Computed values

We ran r2SCAN with independent particles and HSE06's gap, at long wavelengths on ScAl2CON (space group R-3m) and found that its long-wave birefringence by independent particles is 0.009 and its long-wave refractive index by independent particles is 2.45. We ran r2SCAN with independent particles and HSE06's gap, at long wavelengths on tellurium(IV) oxide (TeO2) (space group P212121) and found that its long-wave birefringence by independent particles is 0.099 and its long-wave refractive index by independent particles is 2.23. Experiment gives TeO2 (P41212) a refractive index of 2.35. Experiment gives TeO2 (tellurite, Pbca) a size of the birefringence of 0.35 (single crystal, at 671 nm).